r2SCAN+rVV10 run on P-doped silica glass (PSG, atomic P/Si = 1/8, Si32P4O74 supercell), one NO molecule, lowest-energy solute site in one amorphous cell, centred 2.77 Å from the nearest atom of the solute-free host, minimum solute–host separation r(N–O) = 2.64 Å (remark: not checked against measurements; the glass is a bond-switching model; the search can miss sites where the gas takes an electron or reacts) finished: solution energy (from the free gas, negative if bound) = -0.33 eV, zero-point correction to the solution energy = 0.03 eV
r2SCAN+rVV10 on r2SCAN geometries run on interstitial La atom in a-SiOₓ (x = 1.5), q = +3 e, Fermi level in mid-gap, arithmetic mean over the global-minimum sites of the cells (remark: not checked against measurements; the glass is a bond-switching model; the glass settled further in some cells) finished: solution energy (against bulk La) = 1.76 eV, solution energy (against a free La atom) = -2.46 eV